Computed values

With LAK, we obtain for LaYScAlO6 in No. 82 (remark: doubtful: it includes the strain energy of another functional's geometry) an enthalpy of mixing ΔH_mix from the I-42m end members LaYAl2O6 and LaYSc2O6 of -1.267 meV atom⁻¹.